Simulation summary

1. Ni$_3$Sb (I4/mmm, #139): DFT (PBEsol) line resistivity at 8 nm linewidth and 300 K (square cross-section) 19.4 μΩ-cm
2. NaMgIn$_2$ (P4/nmm, #129): DFT (PBEsol) line resistivity at 8 nm linewidth and 300 K (square cross-section) 15.2 μΩ-cm
3. Sc$_4$N$_3$S (R-3m, #166): DFT (PBEsol) line resistivity at 8 nm linewidth and 300 K (square cross-section) 28.8 μΩ-cm
4. SrPt5 (P6/mmm): DFT (PBEsol) line resistivity at 8 nm linewidth and 300 K (square cross-section) 17.1 μΩ-cm